Calculated properties

| Crystal | Symmetry | Case | Functional | Result |
|---|---|---|---|---|
| WFe3Si2 (tungsten iron silicide) | #123 | +1.5% uniaxial strain along [100], other dimensions held | HSE | frequency of the lowest Γ-point optical mode (negative values denote imaginary frequencies) 126.0 cm^-1 |
| Li2GeSTe2 | #156 | - | PET-OMat-S (machine-learned potential) | frequency of the lowest Γ-point optical mode (negative values denote imaginary frequencies) 42.77 cm^-1 |
| MoNi | P4/mmm | - | LDA | frequency of the lowest Γ-point optical mode (negative values denote imaginary frequencies) 185.5 cm^-1 |
| Sr4Te2BrCl3 | #8 | - | GGA-PBEsol | frequency of the lowest Γ-point optical mode (negative values denote imaginary frequencies) 48.69 cm^-1; average ε∞ 4.249; polarization-averaged long-wavelength refractive index 2.061 |